crystal	symmetry	system	method	remark	result
Fe2OF3	Cmcm	(001) plane strained biaxially by +1%	PBE+U	not the ground state	maximum local spin moment 4.190 μB
TiMo2SnS8	C2/m	(001) plane strained biaxially by -0.8%	PET-OMat-S (machine-learned potential)	-	strain energy 0.865 meV atom⁻¹; ⟨σ_∥⟩ (tension positive) -0.861 GPa
AgIn	Pm	(001) plane strained biaxially by +0.8%	PBEsol	doubtful: this method may have relaxed the cell to another structure than the given one	DOS within ~0.2 eV of E_F 0.303 states/eV per atom
NiCu2	Fm-3m	-	PBEsol	-	enthalpy of formation 0.6 eV/atom